DFT results

formula & symmetry & case & theory & result \\
\hline
cubic GeSn7 & P-43m & - & DFT-r2SCAN & V/N 34 Å3/atom \\
monoclinic Ge3Si3N8 & Pm & [001] axis strained by -3%, remaining dimensions unchanged & PET-OMAD-S+D3(BJ) (machine-learned potential) & E(ε) − E(0) 9.843 meV per atom; uniaxial tensile stress (negative in compression) -9.041 GPa \\